DFT results

| Crystal | Symmetry | System | Method | Remark | Result |
|---|---|---|---|---|---|
| tetragonal Lu2MgGe2 | P4/mbm | r2SCAN-relaxed structure | r2SCAN + SOC | - | ρ₀λ product along a (constant mean free path approximation) 43.0 ×10⁻¹⁶ Ω m²; c-axis ρ₀λ figure of merit in the constant-mean-free-path approximation 22.1 ×10⁻¹⁶ Ω m²; product of bulk resistivity and electron mean free path ρ0λ (constant λ, conductivity averaged over directions) 32.7 ×10⁻¹⁶ Ω m² |
| tetragonal Zr2Si | I4/mcm | r2SCAN-relaxed structure | HSE06 | - | ρ₀λ product along a (constant mean free path approximation) 31.5 ×10⁻¹⁶ Ω m²; c-axis ρ₀λ figure of merit in the constant-mean-free-path approximation 11.8 ×10⁻¹⁶ Ω m²; product of bulk resistivity and electron mean free path ρ0λ (constant λ, conductivity averaged over directions) 20.3 ×10⁻¹⁶ Ω m² |
| tetragonal BaPdSi3 | I4mm | r2SCAN-relaxed structure | r2SCAN + SOC | - | ρ₀λ product along a (constant mean free path approximation) 13.1 ×10⁻¹⁶ Ω m²; c-axis ρ₀λ figure of merit in the constant-mean-free-path approximation 24.6 ×10⁻¹⁶ Ω m²; product of bulk resistivity and electron mean free path ρ0λ (constant λ, conductivity averaged over directions) 15.5 ×10⁻¹⁶ Ω m² |
| monoclinic Ca2Pt2In | C2/c | r2SCAN-relaxed structure, b < c < a | PBEsol | - | product of bulk resistivity and electron mean free path ρ0λ (constant λ, conductivity averaged over directions) 30.6 ×10⁻¹⁶ Ω m² |
| Lu2Pd2In | P4/mbm | r2SCAN structure | r2SCAN + SOC | - | ρ₀λ product along a (constant mean free path approximation) 24.0 ×10⁻¹⁶ Ω m²; c-axis ρ₀λ figure of merit in the constant-mean-free-path approximation 15.2 ×10⁻¹⁶ Ω m²; product of bulk resistivity and electron mean free path ρ0λ (constant λ, conductivity averaged over directions) 20.1 ×10⁻¹⁶ Ω m² |
| Cu3Al | Pmmn | with the a axis shorter than b | TASK | not checked against measurements | ρ₀λ product along a (constant mean free path approximation) 6.85 ×10⁻¹⁶ Ω m²; (ρ₀λ)_b, constant mean free path 8.67 ×10⁻¹⁶ Ω m²; c-axis ρ₀λ figure of merit in the constant-mean-free-path approximation 8.01 ×10⁻¹⁶ Ω m²; orientation-averaged ρ₀λ figure of merit in the constant-mean-free-path approximation 7.77 ×10⁻¹⁶ Ω m² |
| hexagonal LuCuSn | P6_3/mmc | r2SCAN-relaxed structure | LAK | - | ρ₀λ product along a (constant mean free path approximation) 20.2 ×10⁻¹⁶ Ω m²; c-axis ρ₀λ figure of merit in the constant-mean-free-path approximation 34.5 ×10⁻¹⁶ Ω m²; product of bulk resistivity and electron mean free path ρ0λ (constant λ, conductivity averaged over directions) 23.5 ×10⁻¹⁶ Ω m² |
| orthorhombic CsHg2 | Imma | r2SCAN-optimized geometry with lattice parameters a < b < c | LAK | - | ρ₀λ product along a (constant mean free path approximation) 22.9 ×10⁻¹⁶ Ω m²; (ρ₀λ)_b, constant mean free path 29.7 ×10⁻¹⁶ Ω m²; c-axis ρ₀λ figure of merit in the constant-mean-free-path approximation 33.4 ×10⁻¹⁶ Ω m²; product of bulk resistivity and electron mean free path ρ0λ (constant λ, conductivity averaged over directions) 28.0 ×10⁻¹⁶ Ω m² |